Compound, Space group, Method, Computed minimum vertical gap between the valence and conduction bands [eV]
AlF6Na2, #14, HSE06, 0.85